{"compound": "InGaZnO₄", "space_group": "P2/m", "system": "point defect Os_Ga, ordered cation arrangement, net magnetization 1 μB (q = +2), 0 μB (q = +1)", "method": "HISS", "remark": "the spin is unsure; such values missed their lab check", "vertical emission energy for radiative capture of an electron by the defect in charge state +2 [eV]": 0.65, "vertical photoionization energy for electron emission from charge state +1 [eV]": 2.70, "E_em^vert (h⁺ capture, initial q = +1) [eV]": 1.34, "vertical absorption energy for exciting a valence band electron to the defect at charge +2 [eV]": 3.40}